Computed values

Compound; System; Method; Remark; in-plane IR intensity per cell (x + y) [km/mol]
SiO2 (amorphous, surface OH: 4.1 nm⁻²); "band of the bend of CH bonded to two C and Hf (the 6th highest in wavenumber of 6 such; 3 modes per cell) at the reacting site after the step O-H* + (O)2Hf(C5H5)(NMe2)* → (O)3Hf(C5H5)* + HNMe2 (earlier: HfCp(NMe2)3 binds at O-H and loses NMe2 as HNMe2, then the grafted group loses NMe2 as HNMe2 to another O-H), 1.5 nm² cell"; GGA-PBEsol; "not checked against measurements; one small patch, and a learned potential made the glass; the product may have lower forms; rough, from few k-points"; 7.8